Sr2Cu2AlGaN2 [P4mm], superlattice with 1/1 periodicity | TPSS | density of states N(E) averaged over approximately EF ± 0.4 eV: 0.305 states/eV per atom